DFT results

Q: What does r²SCAN give for an O atom (bonded to 2 In and 1 Ga; 2.69 Å from the defect) at an O vacancy holding one H (charge -1; as H on metal; the missing O was bonded to 2 In and 1 Ga; nearest metals Ga at 1.9 Å, In at 2.3 Å, In at 2.5 Å, In at 3.6 Å and Ga at 3.7 Å) in amorphous In-Ga oxide (In:Ga = 1:1) (remark: such values missed their lab check; a learned potential made the glass; it may ionize in a larger cell; metals trap two of the electrons, and in HSE06 such forms are almost never as stable as charge +1)?
A: The ¹⁷O quadrupole coupling C_Q (eQV_zz/h) is 6.06 MHz and the asymmetry parameter of the nuclear quadrupole interaction is 0.34.

Q: What does LAK on r2SCAN geometries give for an In atom (bonded to 6 O at 2.09 to 2.30 Å) in amorphous In-Ga-Zn oxide (In:Ga:Zn = 5:1:6) (defect-free, quenched sample 7) (remark: such values missed their lab check, which had only other elements; a learned potential made the glass)?
A: The ¹¹⁵In C_Q is -166 MHz.

Task: estimate the ωB97M-V/SMD//B3LYP-D4 result for Si-N bond scission by aqueous HF in Si(OH)3-NH2 (a model cluster for Si3N4) (1 further explicit water, etchant at 1 mol/L, associative path) (remark: this method missed its lab check; the change with temperature is unreliable; another of the molecules may react from a side branch more easily; ωB97M-V's Si-N barriers are far below those from measured etch rates).
Answer: overall free-energy barrier ΔG‡ (80 °C, largest climb from the reactants or any earlier minimum) 40.2 kJ mol⁻¹ and log10 of the per-bond transition state theory rate in s⁻¹ at 80 °C in 1 M etchant 6.9

Task: estimate the harmonic transition-state theory on r2SCAN+rVV10//rev-vdW-DF2 result for the reaction Al(CH3)2(Cp)* → Al(CH3)(Cp)* + CH3* on Al/Cu-terminated η2-CuAl(001) (axes b < c < a) (remark: the same calculation in rev-vdW-DF2 missed its lab check on barriers).
Answer: log10 k_f(200 °C) in s⁻¹ 11.4, log10 k_f(300 °C) in s⁻¹ 11.7, log10 k_f(400 °C) in s⁻¹ 11.9, log₁₀(k_−1/s⁻¹), reverse step, per site with θ = 1 for each reacting adsorbate, T = 300 °C 13.1 and log10 of the reactive uptake coefficient per gas-surface collision at T = 300 °C 0.0

Task: estimate the PW6B95-D3(BJ)//ωB97X-D3(BJ) result for the reactant complex of the gas-phase abstraction Ti(CH3CH(CH3)O)4 + OH → Ti(CH3CH(CH2)O)(CH3CH(CH3)O)3 + H2O (doublet) (remark: not checked against measurements).
Answer: relative enthalpy ΔH at 298 K (isolated reactants taken as zero) -72.4 kJ mol⁻¹

Task: estimate the r2SCAN+rVV10 result for the band of the Si-O stretch of O bonded to Hf and Si (mixed with the bend of OH bonded to Hf and Si; one mode per cell) at the reacting site after the step O-HfCl2(OH)* + H2O → O-HfCl(OH)2* + HCl (earlier: HfCl4 binds at O-H and loses Cl as HCl, then H2O replaces the grafted group's Cl with OH, releasing HCl) on (101) surface of α-cristobalite SiO2 with 4.9 Q³ silanols/nm² (1.6 nm² cell) (remark: such values missed their lab check in r2SCAN+rVV10; the product may have lower forms).
Answer: wave number (harmonic) 1021 cm^-1

Q: What does harmonic transition-state theory on optB88-vdW//rev-vdW-DF2 give for the reaction Ti(cyclo[CCHCHCHCH])(Cp)* → Ti(Cp)* + cyclo[CCHCHCHCH]* on N/Ti-terminated TiN(100) (remark: the same calculation in rev-vdW-DF2 missed its lab check on barriers)?
A: The log10 k_f(200 °C) in s⁻¹ is -2.9, the log10 k_f(300 °C) in s⁻¹ is 0.0, the log10 k_f(400 °C) in s⁻¹ is 2.1 and the log₁₀(k_−1/s⁻¹), reverse step, per site with θ = 1 for each reacting adsorbate, T = 300 °C is 12.5.

Task: estimate the PBEsol on HSE06 geometries result for a S dopant on an O site (S_{O}) in alpha-alumina [R-3c] (charge +1, spin 1/2, about C2 symmetry, nucleus: Al with 6 O at 1.84 to 2.06 Å, 4.74 Å from the atom with the most spin, mean of 2 alike) (remark: this charge is never the stable one).
Answer: ²⁷Al quadrupolar coupling constant 3.38 MHz and integrated spin magnetization in the atom's Voronoi volume 0.005 electrons

Task: estimate the r2SCAN on HSE06 geometries result for F on O's site next to Y on Hf's site in monoclinic HfO2 [P21/c] (charge -1, spin 1/2, on the O site with 3 Hf at a mean 2.08 Å, about C1 symmetry, nucleus: O with 4 Hf at 2.12 to 2.29 Å, 2.12 Å from the atom with the most spin).
Answer: nuclear quadrupole coupling constant of ¹⁷O 0.32 MHz and integrated spin magnetization in the atom's Voronoi volume 0.085 electrons

Task: estimate the HSE result for V_Si near the interface of SiO2 on a strain-relaxed Si0.25Ge0.75(001) substrate (1.0 Å into the Si0.25Ge0.75 from interface 1, at a site bonded to 1 Ge + 1 O + 2 Si) (remark: one site in one model; includes a wider rearrangement of the stack; not converged with the cell's size; this method missed its lab check).
Answer: thermodynamic charge-state transition energy (-1/-2) from the valence band top of Si0.25Ge0.75 0.63 eV, CTL (-1/-2) depth below the Si0.25Ge0.75 CBM 0.21 eV, defect level (-1/-2) above E_V of a-SiO2 4.98 eV and E_C − E_t (-1/-2, a-SiO2) 2.49 eV

Q: What does DD-PBE0 on HSE06 geometries give for Au on Si's site in zinc-blende SiGe [F-43m] (an ordered alloy, charge 0, spin 1/2, about Cs symmetry, nucleus: Au with 4 Ge at 2.43 to 2.51 Å, part of the defect, 2.5 Å from the atom with the most spin) (remark: not the lowest state that a search found; the ground state is unsure; sensitive to the k-mesh)?
A: The integrated spin magnetization in the atom's Voronoi volume is 0.150 electrons.

Task: estimate the r2SCAN on HSE06 geometries result for In on Ga's site next to a vacancy of Ga in wurtzite GaN [P63mc] (charge -2, spin 1/2, about Cs symmetry).
Answer: total spin population on the Ga atoms -0.02 electrons, total spin population on the In atoms -0.01 electrons and total spin population on the N atoms 1.02 electrons

Q: What does rev-vdW-DF2//r2SCAN+rVV10 give for Ta(NMe2)5 adsorbed on Ge(100)-(2×1), with one H on each dimer atom (coverage 0.78 per nm², intact) (remark: not checked against measurements; at best metastable, as a reacted form is lower in r2SCAN+rVV10)?
A: The E_slab+ads − E_slab − E_ads,free is -0.73 eV.

Task: estimate the r2SCAN+rVV10//rev-vdW-DF2 result for adsorbed SiFI3 on Si–Ti-terminated C54-TiSi2(131) (lattice constants ordered a < b < c) (remark: the same calculation in rev-vdW-DF2 missed its lab check on binding energies; an adsorbate has partly split; close to its periodic image, so may depend on the cell's size; some starts fell apart, so it may be short-lived).
Answer: free energy of adsorption with harmonic vibrational contributions at 200 °C and 10 Pa -1.29 eV, free energy of adsorption with harmonic vibrational contributions at 300 °C and 10 Pa -1.03 eV and free energy of adsorption with harmonic vibrational contributions at 400 °C and 10 Pa -0.77 eV

Q: What does rev-vdW-DF2 give for an ordered monolayer of the phosphonic acid C12H27O3P (R-PO(OH)2 → RPO3H* + H*, R = dodecyl, H* on a surface anion) on bare rutile SnO2(110) (3.11 molecules per nm², 2 per cell) (remark: not checked against measurements; sensitive to the slab's thickness; a proton has passed between the heads, so the equation gives their average form)?
A: The ΔE_rxn per molecule (vs uncoated surface + gas, negative if favourable) is -4.17 eV and the monolayer formation energy per unit area from the uncoated surface and the gas (negative if favourable) is -12.9 eV/nm².

Task: estimate the r2SCAN ΔSCF on r2SCAN+rVV10 geometries result for a surface O atom (bonded to 3 La, and to Al of the adsorbate; 0.7 Å below the adsorbate-free surface's top heavy atom) beside the adsorbed product of the step O-H* + AlMe2Cl → O-AlMeCl* + CH4 on hydroxylated hexagonal La2O3(0001) (10.0 OH/nm²) (coverage 0.83 per nm²) (remark: its lab check passed, but had no case like this; one of several forms of this termination; the surface is metastable, as it has a lower form; the product may have lower forms; a little less sure, as it converged slowly).
Answer: BE(O 1s) relative to E_vac of the surface prior to adsorption (single-line experimental calibration) 532.91 eV